First-principles data

ordered Sr₀.₅Ca₀.₅AgO₂ in No. 15 by sX-LDA (remark: doubtful: it includes the strain energy of another functional's geometry) => relative energy E_rel (reference: P1̄ ordering) 2.539 meV per atom
K₄AuI₂Cl in No. 65 by PBEsol => relative energy E_rel (reference: P1̄ ordering) 6.536 meV per atom
ordered SnS₁.₅Se₀.₅ in No. 12 by HSE06+D3 => relative energy E_rel (reference: P1̄ ordering) -0.472 meV per atom